r²SCAN with HSE06 band edges predicts that interstitial O in Ba4Hf3O10 (I4/mmm) (in the growth that favours it most) has a charge-state +2 formation energy (E$_F$ at the VB maximum) of 1.68 eV, a charge-state +1 formation energy (E$_F$ at the VB maximum) of 2.43 eV, a charge-state 0 formation energy (E$_F$ at the VB maximum) of 1.62 eV, a charge-state -1 formation energy (E$_F$ at the VB maximum) of 4.51 eV and a charge-state -2 formation energy (E$_F$ at the VB maximum) of 6.51 eV.
r²SCAN with HSE06 band edges predicts that the point defect O$_\text{i}$ in O3-NaRhO$_2$ (in the growth that favours it most) (remark: further charges may be stable) has a formation energy with the Fermi level at midgap of 2.69 eV.
r²SCAN with HSE06 band edges predicts that the point defect H$_\text{i}$ in CaAu$_2$O$_4$ (I4$_1$/a) has a ZPL energy for hole capture by the 0 charge state of 2.31 eV, a Franck-Condon shift d$_{FC}$ for capture of a hole by a center of charge 0 of 0.89 eV, a luminescence band maximum for radiative capture of a hole by the defect with charge 0 of 1.42 eV and a free-to-bound emission linewidth at 300 K (hole capture in charge state 0) of 0.54 eV.
r²SCAN with HSE06 band edges gives the point defect P$_\text{N}$ in alpha-Si$_3$N$_4$ (site 6c at 0.0 0.69 0.04, in the growth that favours it most) a charge-state +4 formation energy (E$_F$ at the VB maximum) of 2.11 eV, a charge-state +3 formation energy (E$_F$ at the VB maximum) of 1.74 eV, a charge-state +2 formation energy (E$_F$ at the VB maximum) of 1.52 eV, a charge-state +1 formation energy (E$_F$ at the VB maximum) of 1.94 eV, a charge-state 0 formation energy (E$_F$ at the VB maximum) of 3.07 eV and a charge-state -1 formation energy (E$_F$ at the VB maximum) of 8.59 eV.